{"formula": "Mg2ZrGeO6", "sg": "R3", "xc": "r2SCAN0", "theoretical Eg (direct) [eV]": 7.200}
{"formula": "monoclinic Fe5Co2Ni3", "sg": "P2/m, no. 10", "case": "uniaxially strained by -1% along [010]", "xc": "DFT (PBEsol)", "longest Co bond length in the first coordination shell [angstrom]": 2.496, "mean strain normal to the load axis [%]": 0.281}
{"formula": "tetragonal GeBiAsTe4", "sg": "I-4m2, no. 119", "case": "lattice fixed to that of GeBiSbTe4", "xc": "AM05", "remark": "doubtful", "average DOS within approximately ±0.2 eV of the Fermi level [states/eV per atom]": 0.358}
{"formula": "trigonal Sc2InN3", "sg": "P-3m1, no. 164", "xc": "DFT-LDA", "min. optical phonon freq. at Γ (imag. as negative) [1/cm]": 122.5}
{"formula": "monoclinic TiVCo2Si2", "sg": "P2_1/m, no. 11", "case": "under biaxial strain of +1% in the (001) plane", "xc": "MACE-MPA-0 (machine-learned potential)", "energy relative to the unstrained structure [meV atom⁻¹]": 2.135, "mean in-plane stress (negative in compression) [GPa]": 2.686}
{"formula": "LiPN2", "sg": "I-42d", "case": "-0.5% biaxial strain in the (001) plane", "xc": "HSE06@PBE", "theoretical band gap [eV]": 5.10}
{"formula": "orthorhombic Sr2SnS4", "sg": "Ama2, no. 40", "xc": "GLLB-SC", "remark": "doubtful", "directionally averaged hole effective mass (harmonic mean) [mₑ]": 0.921}
{"formula": "orthorhombic In2Ga3N2As3", "sg": "Imm2, no. 44", "case": "uniaxially strained by +0.5% along [100]", "xc": "PET-MAD-S 1.6 (machine-learned potential)", "volume [Å³/atom]": 19.5}
{"formula": "tetragonal Mg2ScPO2", "sg": "I4/mmm, no. 139", "case": "at p = 16 GPa", "xc": "DFT-LDA", "theoretical band gap [eV]": 0.00}
{"formula": "monoclinic ordered W0.5Mo0.5S2", "sg": "Pm, no. 6", "case": "under biaxial strain of -0.5% in the (001) plane", "xc": "PBE+D3(BJ)", "directionally averaged hole effective mass (harmonic mean) [mₑ]": 0.692, "energy relative to the unstrained structure [meV atom⁻¹]": 0.887, "mean in-plane stress (negative in compression) [GPa]": -1.486}
{"formula": "orthorhombic TiCoCuAl", "sg": "Pmmm, no. 47", "case": "lattice fixed to that of TiCoPtAl", "xc": "revPBE", "average DOS within approximately ±0.2 eV of the Fermi level [states/eV per atom]": 0.967, "average vF [10⁵ m/s]": 2.661, "spin polarization near the Fermi level [%]": -10.39, "maximum local spin moment [Bohr magnetons]": 0.804}
{"formula": "hexagonal Ti3C2Cr", "sg": "P6_3/mmc, no. 194", "xc": "DFT (PBE)", "remark": "doubtful: it includes the strain energy of another functional's geometry", "formation energy [eV/atom]": -0.48}
{"formula": "BiPSeTe2", "case": "ultrathin sheet", "xc": "revPBE", "directionally averaged hole effective mass (harmonic mean) [mₑ]": 0.323}
{"formula": "monoclinic ordered Hf0.5Zr0.5O2", "sg": "Pc, no. 7", "case": "under biaxial strain of -0.5% in the (010) plane", "xc": "DFT (r2SCAN)", "longest Zr bond length in the first coordination shell [angstrom]": 2.254, "lattice strain perpendicular to the (010) planes [%]": 0.400}
{"formula": "B2 TiAl", "sg": "Pm-3m, no. 221", "xc": "AM05", "average DOS within approximately ±0.2 eV of the Fermi level [states/eV per atom]": 1.166, "average vF [10⁵ m/s]": 2.740, "ΔE relative to the CuPt-type structure [meV atom⁻¹]": -89.40}
{"formula": "α-Sn", "sg": "Fd-3m, no. 227", "xc": "DFT (PBE)", "ρ [g/cm^3]": 5.347, "⟨dNN⟩ [angstrom]": 2.882, "cell length a [angstrom]": 6.656, "mean bond length between the Sn site and its 4 nearest neighbours [angstrom]": 2.882, "measured": "density = 5.75 g/cm³ (grey, diamond, 298 K), a = 6.491 Å (diamond cubic, phase stable below 13.2 C)"}
{"formula": "tetragonal ordered Ge0.5Si0.5O2", "sg": "I4_1md, no. 109", "case": "under biaxial strain of +0.5% in the (001) plane", "xc": "rigid-ion Morse (force field)", "volume [Å³/atom]": 9.0}
{"formula": "Sc2LaAlO6", "sg": "R3", "xc": "PW91", "remark": "doubtful: it includes the strain energy of another functional's geometry", "formation energy [eV/atom]": -3.50}
{"formula": "tetragonal FeIr6Au", "sg": "P4/mmm, no. 123", "xc": "DFT (PBE)", "ρ [g/cm^3]": 19.98, "⟨dNN⟩ [angstrom]": 2.692, "cell length a [angstrom]": 3.878, "c [angstrom]": 7.772, "mean bond length between the Au site and its 12 nearest neighbours [angstrom]": 2.791}
{"formula": "monoclinic NbW6", "sg": "C2/m, no. 12", "case": "under biaxial strain of +3% in the (001) plane", "xc": "DFT (PBE)", "volume [Å³/atom]": 17.0}
{"formula": "tetragonal Pb2ZrNbO6", "sg": "P4/mmm, no. 123", "case": "under biaxial strain of +1% in the (001) plane", "xc": "DFT (PBEsol)", "volume [Å³/atom]": 13.9}
{"formula": "SiGe", "sg": "Pmma", "xc": "DFT (PBEsol)", "shear modulus (VRH average) [GPa]": 56.39, "E_VRH [GPa]": 137.5, "Poisson's ratio νH in the Hill approximation": 0.219, "Vickers hardness HV from an empirical formula [GPa]": 8.515, "polycrystalline longitudinal elastic wave velocity vl [km s⁻¹]": 6.316}
{"formula": "tetragonal Co2ZrSi2", "sg": "I4/mmm, no. 139", "case": "uniaxially strained by +3% along [001]", "xc": "DFT (r2SCAN)", "average DOS within approximately ±0.2 eV of the Fermi level [states/eV per atom]": 0.420}
{"formula": "tetragonal Si3C", "sg": "P-4m2, no. 115", "xc": "DFT (r2SCAN)", "volume [Å³/atom]": 14.7}